Task: estimate the PBE result for cubic Mg3CdO4 (space group Pm-3m).
Answer: compression modulus 143 GPa